DFT results

Crystal	Symmetry	Case	Functional	Result
ordered CaAl₁.₅Ga₂.₅	Amm2	-	optPBE-vdW	electronic DOS in a window of about ±0.2 eV centered on the Fermi energy 0.244 states/eV per atom; configurational energy (C222 ordering taken as zero) 40.47 meV per atom
Fe₂ZnSi (iron zinc silicide)	P4/mmm	+3% uniaxial strain along [001]	PBEsol+SOC	electronic DOS in a window of about ±0.2 eV centered on the Fermi energy 0.942 states/eV per atom; highest spin moment of any atom 0.725 μ_B; highest atom-resolved orbital moment mL in absolute value 0.032 μ_B
Cd-Ti-Ga compound CdTiGa₂	P4/mmm	-	optB88-vdW	electronic DOS in a window of about ±0.2 eV centered on the Fermi energy 0.380 states/eV per atom; ⟨vF⟩ 5.595 10⁵ m/s
Sc₂InSe (scandium indium selenide)	R3̄m	-	GGA-PBEsol	electronic DOS in a window of about ±0.2 eV centered on the Fermi energy 0.548 states/eV per atom; ⟨vF⟩ 3.863 10⁵ m/s; isotropic shear modulus μ (Hill approximation) 38.37 GPa; aggregate Young's modulus Y (VRH) 98.50 GPa; c11 124.4 GPa; c12 36.11 GPa